{"compound": "Sc11Mg9Ni4", "space_group": "Cmmm", "method": "r2SCAN+rVV10", "heat of formation [eV per atom]": -0.18}
{"compound": "spinel-type AlFe2O4", "method": "r2SCAN meta-GGA", "heat of formation [eV per atom]": -2.14}
{"compound": "monoclinic Y3GeN2", "space_group": "C2/m", "method": "r2SCAN meta-GGA", "heat of formation [eV per atom]": -1.51}
{"compound": "trigonal Cu6ZrSi2", "space_group": "P-3m1", "method": "r2SCAN meta-GGA", "heat of formation [eV per atom]": -0.26}
{"compound": "Y3Zr2N4", "space_group": "P-3m1", "method": "r2SCAN+rVV10", "heat of formation [eV per atom]": -1.80}
{"compound": "cubic SnSc3B", "space_group": "Pm-3m", "method": "r2SCAN+rVV10", "heat of formation [eV per atom]": -0.70}
{"compound": "MgBeTe2", "space_group": "I-42d", "method": "HSEsol", "heat of formation [eV per atom]": -0.72}
{"compound": "orthorhombic Mo8TiSc7Ba16O48", "space_group": "Fmm2", "method": "r2SCAN+U", "heat of formation [eV per atom]": -3.10}